Simulation summary

At the r2SCAN+rVV10//rev-vdW-DF2 level, the reaction Cu(acac)2* + H* → Cu(acac)* + Hacac* on Al-terminated θ-CuAl2(001) (Hacac: acetylacetone (enol), acac: acetylacetonate) (remark: the same calculation in rev-vdW-DF2 missed its lab check; the surface itself rearranges) shows an activation barrier from the separately adsorbed reactants of 2.23 eV.